Calculated properties

An ordered monolayer of the amine C12H27N (R-NH2 → RNH2*, R = dodecyl) on uncovered (110) surface of SnO$_2$ with the rutile structure (4.66 × 10¹⁴ molecules/cm², 2 per cell) was studied in rev-vdW-DF2 (remark: this kind of calculation missed its lab check; sensitive to the slab's thickness; not every molecule is bonded to the surface), where its monolayer thickness (top atom of the uncoated surface to top atom of the molecules, excluding H) equals 13.5 angstrom.

gaseous WCl5(thf) (name: pentachloro(tetrahydrofuran)tungsten) was studied in ωB97M-V without VV10//ωB97X-D3(BJ) (remark: not checked against measurements), where its rotationally averaged electronic polarisability in the static limit equals 25.5 Å³.

Within HISS, a La$_{\mathrm{Zr}}$ center in HZO [Pc] (μ$_{tot}$(q = 0) = 1 μB, μ$_{tot}$(q = -1) = 0 μB) (remark: the same atoms are lower as another defect; such values missed their lab check) is found to have a relaxation energy in charge state 0, from the equilibrium geometry of charge state -1 of 1.31 eV, a Huang-Rhys parameter for charge state 0, from the relaxed geometry of charge state -1 of 33, a 1D effective phonon energy ħΩ, charge 0, 0/-1 CCD of 35 meV, a relaxation energy in charge state -1, from the equilibrium geometry of charge state 0 of 1.73 eV, a Huang-Rhys parameter for charge state -1, from the relaxed geometry of charge state 0 of 43 and a 1D effective phonon energy ħΩ, charge -1, 0/-1 CCD of 36 meV.

Within r2SCAN on r2SCAN+rVV10 geometries, intact adsorbed Hf(NMe2)4 on aminated monoclinic HfO2(001), with 3.8 bridging NH2 and 3.8 bridging OH per nm² (coverage 0.95 per nm²) (remark: the surface is metastable, as it has a lower form; at best metastable, as a reacted form is lower) is found to have a change in vacuum level on adsorption (after minus before) of 0.07 eV.